## amorphous SiO2 surface bearing 4.1 OH groups per nm², tetrakis(dimethylamido)hafnium adsorbed on a full inhibitor layer of trimethoxy(propyl)silane (bound by Si(nPr)(OMe)3 + H* → SiC5H13O2* + CH4O; 2.8 per nm²), less one molecule per cell,, simulation cell cross-section 1.45 nm²
transition-state theory on rev-vdW-DF2//r2SCAN+rVV10 results
remark: not checked against measurements; one patch of a glass that a learned potential made; the slab has a lower form; with estimated vibrations
Arrhenius activation energy of molecular desorption (250 °C): 0.63 eV
log10 of the rate constant of molecular desorption in s⁻¹ (150 °C): 11.5
log10 of the rate constant of molecular desorption in s⁻¹ (250 °C): 13.0